First-principles data

Formula; System; Theory; Remark; Work function of the uncoated surface [eV]
adsorbate-free Ni(111) surface; ordered monolayer of the phosphonic acid C11H23O3P (R-PO(OH)2 → RPO3H* + ½ H2, R = undec-10-enyl), 4.81 × 10¹⁴ molecules/cm², 1 per cell; optB88-vdW on rev-vdW-DF2 geometries; "not checked against measurements; noisy by about 0.05 eV"; 5.39
bare θ-TaN(0001), ending in Ta; ordered monolayer of the thiol C18H38S (R-SH → RS* + ½ H2, R = octadecyl), 4.48 molecules per nm², 1 per cell; BEEF-vdW on rev-vdW-DF2 geometries; not checked against measurements; 5.26
adsorbate-free Al(111) surface; ordered monolayer of the thiol C10H5F17S (R-SH → RS* + ½ H2, R = 1H,1H,2H,2H-perfluorodecyl), 2.42 × 10¹⁴ molecules/cm², 1 per cell; r2SCAN+rVV10 on rev-vdW-DF2 geometries; not checked against measurements; 4.16
adsorbate-free Ir(111) surface; ordered monolayer of the alkyne C8H6 (R-C≡CH → RCC* + ½ H2, R = phenyl), 5.24 × 10¹⁴ molecules/cm², 2 per cell; BEEF-vdW on rev-vdW-DF2 geometries; not checked against measurements; 5.71
clean (100) facet of TiN; ordered monolayer of the alcohol C4H10O (R-OH → RO* + ½ H2, R = butyl), 3.74 × 10¹⁴ molecules/cm², 1 per cell; optB88-vdW on rev-vdW-DF2 geometries; "not checked against measurements; noisy by about 0.05 eV"; 3.20
bare Co(0001); ordered monolayer of the thiol C11H22S (R-SH → RS* + ½ H2, R = undec-10-enyl), 5.44 molecules per nm², 2 per cell; optB88-vdW on rev-vdW-DF2 geometries; "not checked against measurements; noisy by about 0.05 eV"; 5.24
adsorbate-free Pd(111) surface; ordered monolayer of the carboxylic acid C5H10O2 (R-COOH → RCOO* + ½ H2, R = butyl), 5.09 × 10¹⁴ molecules/cm², 1 per cell; optB88-vdW on rev-vdW-DF2 geometries; "not checked against measurements; r2SCAN+rVV10's magnetism here may be an artefact; noisy by about 0.05 eV"; 5.59